Computed values

r²SCAN+rVV10 gives Ir2Sr3Sb4 [C2/m] a ρλ product along the least favorable axis of 114 ×10⁻¹⁶ Ω m².
r²SCAN predicts that WTiC [P21/c] has a reflectance at 450 nm of 51 %, a reflectance at 550 nm of 50 %, a reflectance at 633 nm of 51 % and a reflectance at 650 nm of 51 %.
r²SCAN gives Zn4VNb [F-43m] a shear modulus μ of 71.3 GPa, a Young's modulus E of 177 GPa, a Poisson ratio of 0.24, a ρ_calc of 7.87 g/cc, a bulk modulus B of 113 GPa and a universal anisotropy index A^U of 0.05.
r²SCAN predicts that AuIrCa4 [C2/c] has an avg. Bader vol. (Ca) of 18.1 Å³, an avg. Bader vol. (Ir) of 41.3 Å³ and an avg. Bader vol. (Au) of 54.8 Å³.
r²SCAN predicts that Rh5W [Cmmm] has a single-crystal elastic constant C44 of 191 GPa, a single-crystal elastic constant C55 of 211 GPa and a single-crystal elastic constant C66 of 189 GPa.
r²SCAN+U shifted to the HSE06 gap gives Ga2CrSbO8 [Cmmm] a calculated absorption edge offset above Eg of 0.43 eV, an E_onset (direct absorption, α = 10/μm) of 2.17 eV, a direct optical absorption coefficient α at λ = 589 nm of 4.2 per μm and an ideal solar cell efficiency η (thickness L = 0.5 μm, direct absorption) of 19.2 %.
r²SCAN predicts that C15 HfFe2 [Fd-3m] has a Drude plasma frequency of 3.98 eV, an RMS Fermi velocity of 4.37 ×10⁵ m/s, a figure of merit ρ0λ of 14.1 ×10⁻¹⁶ Ω m² and a degree of spin polarization of the current of 26 %.
r²SCAN gives AlIn7Ba2 [P-4m2] a V/N of 29.4 Å3/atom.